Computed values

formula, case, functional, remark, Bader charge of Pt (ground state) [e], "Bader charge of Pt (with the core hole, counting its charge) [e]", adsorbate's gain of Bader electrons with the core hole (which overstates the charge transfer)
adsorbate-free Ir(111), "Pt atom (in C8H13Pt; bonded to 4 C, and to 3 Ir of the surface) of the adsorbed product of the step Pt(MeCp)Me3 → Pt(MeCp)Me2* + Me*, adsorbate coverage of 0.98 per nm²", r2SCAN on r2SCAN+rVV10 geometries, the product may have lower forms, 0.18, 0.15, 0.97